DFT results

With PBE+D3(BJ), we obtain for a 2D sheet of 3R-CS₂Ta₂ (1-layer slab) a computed band gap of 0.0 eV.